First-principles data

Ge2 H3 Li1 O5 (P1) | r2SCAN | formation energy: -1.29 eV atom⁻¹
In1 Si3 W2 (P4mm) | mBEEF | formation energy: 0.04 eV atom⁻¹
Li2ThGeSeS3 (Pm) | HSE06 | formation energy: -1.34 eV atom⁻¹
Br5 Cl1 Hf1 Rb2 (I4mm) | r²SCAN+D3(BJ) | formation energy: -2.11 eV atom⁻¹
ordered ZnS0.4Se0.4Te0.2 (R3m) | AM05 | formation energy: -0.61 eV atom⁻¹
ordered LiGaSe0.5S0.5Te (P1) | rev-vdW-DF2 | formation energy: -0.85 eV atom⁻¹
Ca1 Cl6 Zr1 (Fm-3m) | PBEsol | formation energy: -2.04 eV atom⁻¹
ordered PbSi0.5Ge1.5 (P3m1) | optB88-vdW | formation energy: 0.26 eV atom⁻¹